First-principles data

When interstitial Cu (Cu_i) in α-Al2O3 (space group R-3c) (charge state +2, 1 unpaired electron) is calculated with HSE06 (partly with r²SCAN force constants) + T-matrix (remark: not checked against measurements; the defect's scattering is probably a little low; a charged defect's resonance can depend on the cell's size; leaves out scattering by the defect's spin or reorientation), the lowest phonon scattering resonance frequency (sharp or broad) from phase-shift analysis is 4.9 THz.
When Ag at the Si position (AgSi) in 4H-SiC (4H, Si(h) site, charge state -1, 2 unpaired electrons) is calculated with PBEsol (partly with r²SCAN force constants) + T-matrix (remark: not checked against measurements; the defect's scattering is probably a little low; a charged defect's resonance can depend on the cell's size; leaves out scattering by the defect's spin or reorientation; rough, as its electronic state depends on the k-points; the force constants are rough; sensitive to a small gap between the defect's levels), the lowest phonon scattering resonance frequency (sharp or broad) from phase-shift analysis is 3.2 THz.
We ran HSE06 (partly with r²SCAN force constants) + T-matrix on As on N's site in wurtzite InN (space group P63mc) (neutral) (remark: not checked against measurements) and found that its lowest phonon scattering resonance frequency (sharp or broad) from phase-shift analysis is 2.1 THz.
When interstitial W in C (space group Fd-3m) (neutral) is calculated with HSE06 (partly with r²SCAN force constants) + T-matrix (remark: not checked against measurements; from a small supercell, whose images affect the defect strongly), the lowest phonon scattering resonance frequency (sharp or broad) from phase-shift analysis is 5.2 THz.
When Cr on Mg's site in MgO (space group Fm-3m) (neutral, 4 unpaired electrons) is calculated with PBEsol (partly with r²SCAN force constants) + T-matrix (remark: not checked against measurements; leaves out scattering by the defect's spin or reorientation; sensitive to a small gap between the defect's levels), the lowest phonon scattering resonance frequency (sharp or broad) from phase-shift analysis is 6.1 THz.
When a substitutional Hf impurity (HfSi) in Si (neutral charge state, relaxed off-site Hf configuration) is calculated with PBEsol (partly with r²SCAN force constants) + T-matrix (remark: not checked against measurements; from a small supercell, whose images affect the defect strongly), the lowest phonon scattering resonance frequency (sharp or broad) from phase-shift analysis is 1.7 THz.
We ran r²SCAN + T-matrix on Sb at the In position (SbIn) in InP (zero net charge) (remark: not checked against measurements) and found that its lowest phonon scattering resonance frequency (sharp or broad) from phase-shift analysis is 1.3 THz.
When interstitial Cu (Cu_i) in GaSb (defect charge of +1) is calculated with PBEsol (partly with r²SCAN force constants) + T-matrix (remark: not checked against measurements; the defect's scattering is probably a little low; a charged defect's resonance can depend on the cell's size; the host's gap nearly or wholly closes in this functional), the lowest phonon scattering resonance frequency (sharp or broad) from phase-shift analysis is 1.3 THz.
We ran r²SCAN + T-matrix on Mg at the Ga position (MgGa) in β-Ga2O3 (charge state -1, on the octahedral gallium site) (remark: not checked against measurements; the defect's scattering is probably a little low; a charged defect's resonance can depend on the cell's size) and found that its lowest phonon scattering resonance frequency (sharp or broad) from phase-shift analysis is 5.8 THz.
We ran r²SCAN + T-matrix on P at the Ga position (PGa) in GaAs (defect charge of +2) (remark: not checked against measurements; the defect's scattering is probably a little low; a charged defect's resonance can depend on the cell's size) and found that its lowest phonon scattering resonance frequency (sharp or broad) from phase-shift analysis is 3.5 THz.
We ran HSE06 (partly with r²SCAN force constants) + T-matrix on interstitial Mg in BN (space group F-43m) (neutral) (remark: not checked against measurements; from a small supercell, whose images affect the defect strongly) and found that its lowest phonon scattering resonance frequency (sharp or broad) from phase-shift analysis is 7.2 THz.
We ran PBEsol (partly with r²SCAN force constants) + T-matrix on interstitial Mg (Mg_i) in beta-Si3N4 (space group P6_3/m) (defect charge of +2) (remark: not checked against measurements; the defect's scattering is probably a little low; a charged defect's resonance can depend on the cell's size; this method makes the pure crystal's conductivity far too high; rough, as an atom is too loosely held to be harmonic) and found that its lowest phonon scattering resonance frequency (sharp or broad) from phase-shift analysis is 2.9 THz.
When a vacancy on O's site in wurtzite BeO (space group P63mc) (charge +2) is calculated with HSE06 (partly with r²SCAN force constants) + T-matrix (remark: not checked against measurements; the defect's scattering is probably a little low; a charged defect's resonance can depend on the cell's size; a lower structure may have been missed; this charge state may not be the stable one), the lowest phonon scattering resonance frequency (sharp or broad) from phase-shift analysis is 7.1 THz.
When As at the N position (AsN) in AlN (defect charge +2, spin magnetic moment 2 μ_B) is calculated with HSE06 (partly with r²SCAN force constants) + T-matrix (remark: not checked against measurements; the defect's scattering is probably a little low; a charged defect's resonance can depend on the cell's size; leaves out scattering by the defect's spin or reorientation; rough, as its electronic state depends on the k-points), the lowest phonon scattering resonance frequency (sharp or broad) from phase-shift analysis is 2.8 THz.
We ran PBEsol (partly with r²SCAN force constants) + T-matrix on Cu on B's site in zinc-blende BP (space group F-43m) (charge -2) (remark: not checked against measurements; from a small supercell, whose images affect the defect strongly) and found that its lowest phonon scattering resonance frequency (sharp or broad) from phase-shift analysis is 4.3 THz.
We ran HSE06 (partly with r²SCAN force constants) + T-matrix on C at the Zr position (CZr) in monoclinic ZrO2 (space group P2_1/c) (charge state 0, optimized geometry with off-center C, similar to an interstitial-vacancy complex) (remark: not checked against measurements; the host's anharmonic force constants fit less well than usual) and found that its lowest phonon scattering resonance frequency (sharp or broad) from phase-shift analysis is 5.6 THz.
When B at the Ga position (BGa) in ZnInGaO4 (space group R3m) (ordered host, defect in charge state 0) is calculated with r²SCAN + T-matrix (remark: not checked against measurements; the real, disordered material conducts heat much less well), the lowest phonon scattering resonance frequency (sharp or broad) from phase-shift analysis is 4.0 THz.
When Ta on Si's site in zinc-blende GeSi (space group F-43m) (ordered model, charge +1, Ta relaxed off the site, like an interstitial beside a vacancy) is calculated with r²SCAN + T-matrix (remark: not checked against measurements; the real, disordered material conducts heat much less well), the lowest phonon scattering resonance frequency (sharp or broad) from phase-shift analysis is 2.0 THz.
When Si at the N position (SiN) in GaN (defect charge of -1) is calculated with PBEsol (partly with r²SCAN force constants) + T-matrix (remark: not checked against measurements; the defect's scattering is probably a little low; a charged defect's resonance can depend on the cell's size; the change in the bonds probably reaches beyond the atoms calculated), the lowest phonon scattering resonance frequency (sharp or broad) from phase-shift analysis is 3.7 THz.
When N at the P position (NP) in zincblende AlP (zero net charge) is calculated with HSE06 (partly with r²SCAN force constants) + T-matrix (remark: not checked against measurements), the lowest phonon scattering resonance frequency (sharp or broad) from phase-shift analysis is 6.5 THz.
We ran PBEsol (partly with r²SCAN force constants) + T-matrix on Al at the Zn position (AlZn) in ZnSe (defect charge of +1) (remark: not checked against measurements; the defect's scattering is probably a little low; a charged defect's resonance can depend on the cell's size) and found that its lowest phonon scattering resonance frequency (sharp or broad) from phase-shift analysis is 2.8 THz.
When interstitial H (H_i) in monoclinic HfO2 (defect charge of +1) is calculated with HSE06 (partly with r²SCAN force constants) + T-matrix (remark: not checked against measurements; the defect's scattering is probably a little low; a charged defect's resonance can depend on the cell's size; the host's anharmonic force constants fit less well than usual), the lowest phonon scattering resonance frequency (sharp or broad) from phase-shift analysis is 8.1 THz.
We ran PBEsol (partly with r²SCAN force constants) + T-matrix on P on B's site in cubic BAs (space group F-43m) (neutral) (remark: not checked against measurements; rough, as its electronic state depends on the k-points; the force constants are rough) and found that its lowest phonon scattering resonance frequency (sharp or broad) from phase-shift analysis is 2.3 THz.
We ran PBEsol (partly with r²SCAN force constants) + T-matrix on Au on Sn's site in rutile SnO2 (space group P42/mnm) (charge +1) (remark: not checked against measurements; the defect's scattering is probably a little low; a charged defect's resonance can depend on the cell's size) and found that its lowest phonon scattering resonance frequency (sharp or broad) from phase-shift analysis is 3.9 THz.
We ran r²SCAN + T-matrix on Sb at the Ga position (SbGa) in GaP (zero net charge) (remark: not checked against measurements; its structure depends on the supercell's size) and found that its lowest phonon scattering resonance frequency (sharp or broad) from phase-shift analysis is 1.2 THz.
When B on Sb's site in AlSb (space group F-43m) (charge -2) is calculated with r²SCAN + T-matrix (remark: not checked against measurements; the defect's scattering is probably a little low; a charged defect's resonance can depend on the cell's size), the lowest phonon scattering resonance frequency (sharp or broad) from phase-shift analysis is 3.1 THz.